Computed values

We ran r²SCAN+rVV10 on the etch step Cl2(g) → Cl (on a further Si) + Cl (on a further Si), with the surface's Si-Si and Si-Si parted, and Si-F formed (the first reaction of Cl2 near the Si-Si back bond of (*Si)SiF3; once the site has reacted with 2 F2) on Si(111) with a single fluorine atom chemisorbed on each first-layer silicon atom (lateral cell size: 1.15 nm²) (remark: not checked against measurements; a ligand bridges two atoms, which the equation doesn't show; an adsorbed atom starts beneath the surface) and found that its relative energy of the product (separated reactants = 0) is -0.61 eV. We ran optB88-vdW on rev-vdW-DF2 geometries on an ordered monolayer of the thiol C18H38S (R-SH → RS* + H*, R = octadecyl, H* on a surface anion) on β-Ga₂O₃, clean (010) surface (Γ = 1.46 molecules nm⁻², 1/cell) (remark: not checked against measurements; the uncoated surface has a lower, rebuilt form; includes a rearrangement of the surface) and found that its grafting energy per molecule from the vapour onto the ungrafted surface (favourable when negative) is -4.83 eV. We ran r²SCAN+rVV10 on the band of the antisymmetric C-H stretch of CH3 bonded to C (mixed with the C-H stretch of CH2 bonded to C and N; 13 modes per cell) at the reacting site after the step O-H* + Hf(NEt2)4 → O-Hf(NEt2)3* + HNEt2 on α-cristobalite SiO₂(101) surface with 4.9 single silanol groups per nm² (slab model with a cell area of 1.6 nm²) (remark: such values missed their lab check in r2SCAN+rVV10; the product may have lower forms) and found that its harmonic wavenumber of the lowest mode in the band is 3078 cm-1 and its highest harmonic frequency in the band is 3115 cm-1. When a Hg-for-Ti substitution (HgTi) in rutile (titanium dioxide) (μ_tot(q = 0) = 0 μB, μ_tot(q = -1) = 1 μB, q = 0 in a metastable atomic configuration) is calculated with r²SCAN (remark: one charge is never the lowest (negative U); depends on the cell's size; the host also self-traps holes; such barriers missed their lab check, and real ones can be far lower), the hole capture barrier Eb (classical, CCD, initial charge state q = -1) is 0.08 eV and the Marcus barrier height for hole trapping at the defect with charge -1 is 0.08 eV. When an ordered monolayer of the phosphonic acid C18H39O3P (R-PO(OH)2 → RPO3H* + ½ H2, R = octadecyl) on bare ZrN(100) (3.18 molecules per nm², 1 per cell) is calculated with optB88-vdW on rev-vdW-DF2 geometries (remark: this kind of calculation missed its lab check; such changes were mostly too negative; noisy by about 0.05 eV), the ΔWF upon coating is 0.19 eV. When the second transition state in the aqueous cleavage of the Ga-O bond of Ga(OH)2(H2O)-OGa(OH)2(H2O) (a cluster model of Ga2O3) by NH2OH (by its O) (3 further explicit waters, etchant at 1 mol/L, a path on which the metal first binds the new group; at this point: Ga-O breaks) is calculated with ωB97M-V/SMD//B3LYP-D4, the Wiberg bond index (WBI) for the Ga-O bond to the departing group is 0.11, the central Ga atomic charge (IAO) is 1.34 e and the net atomic charge of the leaving O from IAO population analysis is -0.86 e. When an extra Rh atom in amorphous sp²-bonded BN (charge +1, mean over cells) is calculated with r²SCAN (remark: the glass is a bond-switching model; the guest binds to a flaw of the glass in some cells), the q_Bader(Rh) at the starting point of migration is 0.47 e, the net spin moment at the start of migration is 0.0 μ_B, the distance between Rh and the closest neighboring atom in the initial configuration for migration is 2.03 Å and the lattice strain energy of the amorphous network before the migration jump is 0.25 eV. When O-vacancy defect near the interface between SiO₂ and GaN(1-100) (within a-SiO₂, 1.5 Å beyond interface 1, first shell of 2 Si) is calculated with r²SCAN (remark: one site in one model; the defect moves or rebonds away from this site; the same calculation in HSE06 missed its lab check), the ε(+2/0) − E_VBM, GaN is 2.04 eV. When the aqueous oxidation of the Si-Si bond of SiH(NH2)2-SiH3 (a cluster model of silicon-rich nitride) by H2O2 (extra explicit H2O: 3, etchant: 1 mol/L, reaction type: multistep oxidation) is calculated with DLPNO-CCSD(T)/CBS//B3LYP-D4 plus ωB97M-V/SMD solvation (remark: this method missed its lab check; rough, as its top isn't a saddle), the maximum Gibbs energy rise from the reactants or any minimum to a later transition state at 25 °C is 67.3 kJ mol⁻¹ and the lg(k/s⁻¹) per bond from Eyring theory at 25 °C and c(etchant) = 1 mol/L is 1.0. We ran HSE06 on r²SCAN geometries on an In atom (neighbours O at 2.03, 2.10, 2.11 and 2.17 Å; nearest metal Ga at 2.65 Å; 2.31 Å from the defect) at an O vacancy holding one H (charge 0; as H on metal; the missing O was bonded to 1 In and 2 Zn; nearest metals Zn at 1.7 Å, Zn at 2.0 Å, In at 2.3 Å, Zn at 3.0 Å and Zn at 3.1 Å) in amorphous 1:1:2 indium-gallium-zinc oxide (remark: not checked against measurements; a learned potential made the glass; this method's Ga and In couplings were 30 to 70% too small in two measured radicals; the isotropic part lacks core polarization; this form is never the stable one in HSE06) and found that its ¹¹⁵In Fermi contact hyperfine coupling is 1668 MHz, its ¹¹⁵In hyperfine interaction along the principal axis of weakest coupling is 1583 MHz, its middle eigenvalue of the In-115 hyperfine matrix (ordered by magnitude) is 1591 MHz and its ¹¹⁵In A-tensor principal value (largest by absolute value) is 1829 MHz. We ran r²SCAN on HSE06 geometries on a defect pair of a Ti-for-Mg substitution and a N-for-O substitution (TiMg–NO) in MgO (magnesium oxide) (charge -1, spin 1, about C2 symmetry, nucleus: Mg with 1 N at 2.07 Å and 5 O at 2.13 to 2.15 Å, 2.93 Å from the atom with the most spin, mean of 2 alike) (remark: the isotropic part lacks core polarization) and found that its isotropic hyperfine constant a(²⁵Mg) is -0.47 MHz and its anisotropic ²⁵Mg hyperfine coupling constant b (A∥ = a + 2b) is -0.14 MHz. We ran r²SCAN on a defect pair of a vacant Y site and a N-for-O substitution (VY–NO) in cubic yttrium oxide (charge +4, C1 symmetry, local vibrational mode: the 4th highest of 6) (remark: its lab check passed, but had no case like this) and found that its change in harmonic vibrational frequency on ¹⁵N labelling of the ¹⁴N atom of the defect is -19.5 cm-1.